Ca2InO(OH)3 (space group R3m) by HSEsol → magnetic moment 0.00 μB/atom
Ru3Ge4As3 (space group Im-3m) by r²SCAN → magnetic moment 0.00 μB/atom
Pt2Ga3 (space group P6_3/mmc) by GGA-PBEsol → magnetic moment 0.00 μB/atom
KSnSb (space group P6_3mc) by r²SCAN → magnetic moment 0.00 μB/atom
CuPt2VO7 (space group P-1) by r2SCAN+U → magnetic moment 0.00 μB/atom
ZrSn2O6 (space group Pmn2_1) by r²SCAN → magnetic moment 0.00 μB/atom
reidite (ZrSiO4) (space group I41/a) by GGA-PBEsol → magnetic moment 0.00 μB/atom
CeTa3S6 (space group P6_322) by r²SCAN (remark: the magnetic order is undecided) → magnetic moment 0.00 μB/atom
Cu2Zn2Ga (space group P-3m1) by r²SCAN → magnetic moment 0.00 μB/atom
HfP2O6 (space group Pa-3) by r²SCAN → magnetic moment 0.00 μB/atom
CsBaBi2O6 (space group Fm-3m) by r2SCAN+rVV10 → magnetic moment 0.00 μB/atom
Fe2CoNi (space group P2/m) by r²SCAN → magnetic moment 2.17 μB/atom
Zr10Al9C16 (space group P6_3/mmc) by r²SCAN → magnetic moment 0.00 μB/atom
Cd4Mn8Se3S9 (space group P-4m2) by r²SCAN → magnetic moment 0.00 μB/atom
Pb2GeS4 (space group P2_1) by r2SCAN+rVV10 → magnetic moment 0.00 μB/atom
Hf2Ir5Be2Al (space group P4/mbm) by r²SCAN → magnetic moment 0.00 μB/atom
InSbSe3 (space group C2/m) by r2SCAN+rVV10 → magnetic moment 0.00 μB/atom
SrTeO3 (space group C2/m) by HSE → magnetic moment 0.00 μB/atom
Cs2Zn5As4 (space group Cmcm) by r²SCAN → magnetic moment 0.00 μB/atom
Ca4GeSi3N8 (space group P-4) by r²SCAN → magnetic moment 0.00 μB/atom
AtBr (space group Pnma) by HSE06+D3 → magnetic moment 0.00 μB/atom
LiFe2GaRh2O8 (space group P2_12_12_1) by r2SCAN+U → magnetic moment 0.00 μB/atom
RbTlGa2Te3 (space group C2/m) by r2SCAN+rVV10 → magnetic moment 0.00 μB/atom
CaMg2Sb2 (space group Fdd2) by r2SCAN+rVV10 → magnetic moment 0.00 μB/atom